Calculated properties

[DFT-HSE06] RuCo2Ag(11-20) surface (space group P3m1), 6.6 Å thick layer: vacuum work function = 4.17 eV
[DFT-r2SCAN] CrFe4Rh (space group F-43m), neutral vacant rhodium site (VRh), 24 atoms per supercell (remark: doubtful): net spin magnetisation per cell = 59.8 Bohr magnetons
[DFT-PBEsol] Rh4CoGa5(1 1 0) surface (space group P4/mmm), 8.4 Å thick layer: surface energy per unit area = 1.53 J/m^2
[PBEsol+DMFT] KMnSbCl6 (space group P312): maximum long-time d-shell magnetic moment in the paramagnetic phase = 4.870 Bohr magnetons, maximum instantaneous local moment of a d shell = 4.883 Bohr magnetons
[optB88-vdW] In5N2P3 (space group Cm), (010) surface, 3.9 Å film (remark: doubtful: it includes the strain energy of another functional's geometry): surface energy per unit area = 0.73 J/m^2
[DFT-r2SCAN] YAg9Bi2 (space group P-1), neutral Ag vacancy (site 3 of 3), 36-atom cell: average nearest-neighbor outward relaxation at the defect site = -0.130 Å, maximum displacement of a host atom from its unrelaxed position = 0.315 Å
[HISS] SrAg2Te2 (space group C2/c), (001) surface, 10.1 Å film (remark: doubtful: it includes the strain energy of another functional's geometry): surface energy per unit area = 0.17 J/m^2
[r2SCAN+rVV10] rock-salt yttrium(III) nitride, yttrium-site platinum (PtY), 1 of 16 replaced: substitutional energy = 6.61 eV